Simulation summary

DFT-HSE06 predicts that a silicon–nitrogen divacancy ($\mathrm{V_{Si}}$–$\mathrm{V_{N}}$) in β-Si$_{3}$N$_{4}$ (charge 0, spin 1/2, on the N site with 3 Si at a mean 1.73 Å, about Cs symmetry, nucleus: N with 3 Si at 1.70 to 1.75 Å, 2.7 Å from the atom with the most spin, mean of 2 alike) has an isotropic ¹⁴N hyperfine coupling a of 6.53 MHz, an axial ¹⁴N hyperfine coupling b (A∥ = a + 2b) of 2.64 MHz, a quadrupole coupling eQVzz/h of ¹⁴N of -2.24 MHz, a field-gradient asymmetry η of 0.02, a net spin on the atom (in its Voronoi cell) of 0.045 electrons and a net s spin on the atom (in its PAW sphere) of 0.003 electrons.